Computed values

Crystal	Space group	Functional	Result
PbMgNiF6	P-31c	r²SCAN+U	field gradient Vzz (Pb) -6.87 ×10²¹ V/m²; field gradient's asymmetry (Pb) 0.00; field gradient Vzz (Mg) 0.28 ×10²¹ V/m²; field gradient's asymmetry (Mg) 0.00; quadrupole coupling size (Mg) 1.35 MHz; highest NQR line (Mg) 0.405 MHz
Nd(HSeO3)(SeO3)·2H2O	P212121	r²SCAN+rVV10	electron mass (along b) 3.5 m_e; electron mass (along a) 3.9 m_e; electron mass (along c) 4.9 m_e
Ni2 Pt1	C2/m	r2SCAN	site moments (Pt) 0.31 μB
ZnSb	Imm2	r²SCAN+rVV10	electrons per atom (filled shells, Zn 3d) 10; band centre from the Fermi level (filled shells, Zn 3d) -7.31 eV; electrons per atom (filled shells, Sb 5s) 1.8; band centre from the Fermi level (filled shells, Sb 5s) -9.24 eV; electrons per atom (filled shells, Sb 5p) 4.0; band centre from the Fermi level (filled shells, Sb 5p) -2.63 eV
Rb3CaCu2F9	P-3m1	r2SCAN	net magnetic moment 0.13 μB/atom
Sr3LaZnRuO8	Amm2	r2SCAN	nearest neighbours (Ru–O) 1.92 Å; nearest neighbours (Zn–O) 2.01 Å; nearest neighbours (La–O) 2.26 Å; nearest neighbours (Sr–O) 2.37 Å
F12 Mn1 Sb2	P-1	r²SCAN+U+rVV10	bulk over shear modulus 1.66; longitudinal sound speed 3.23 km/s; transverse sound speed 1.86 km/s; mean sound speed 2.07 km/s; Debye temperature 260 K; minimum lattice thermal conductivity 0.69 W/(m K)
Fr1 Pd2 S3	R-3m	r²SCAN+rVV10	mean Bader basin volume (Fr) 40.4 Å³; mean Bader basin volume (Pd) 17.0 Å³; mean Bader basin volume (S) 25.3 Å³